First-principles data

Calculations on Hf3V2N5 [R-3m] (+3% uniaxial strain along [0001], other dimensions held) with DFT (PBE) (remark: doubtful) yield a density of states N(E) averaged over approximately E_F ± 0.2 eV of 0.547 states/eV per atom, a maximum local spin moment of 0.624 Bohr magnetons and a strain energy E_s of 11.81 meV/atom.